Calculated properties

* elementary step CCHCHC* → 2CHC* on IrAl(110) (Al/Ir-terminated): r²SCAN+rVV10//rev-vdW-DF2 (remark: the same calculation in rev-vdW-DF2 missed its lab check) activation energy from the adsorbed reactant 1.82 eV
* alpha-quartz SiO2 (space group P3221), vacancy of O, in its lowest form at each charge: hybrid DFT (HSE06) (remark: not checked against measurements) min eig(Pij), elastic dipole tensor, q = +2, EF − E_VBM = 0 (positive for expansion) -4.0 eV, middle principal elastic dipole moment at charge +2, Fermi level at VBM (sign convention: positive expands the crystal) -0.8 eV, largest principal elastic dipole component, q = +2, Fermi level referenced to and set at the VBM (positive sign for lattice dilation) 2.2 eV
* initially unpassivated copper (111) surface with chlorine adsorbed to an areal density of 1.5 atoms/nm², removal of one surface atom as CuCl(g), 0.66 nm² cell: rev-vdW-DF2//r²SCAN+rVV10 (remark: not checked against measurements; an upper bound) removal energy of the most easily removed site found, with surface species providing any ligands 3.95 eV
* initially unpassivated ruthenium (0001) surface with nitrogen adsorbed to an areal density of 5.3 atoms/nm², 0.76 nm² cell: r²SCAN+rVV10 number of cleaved back bonds in the supercell 0.0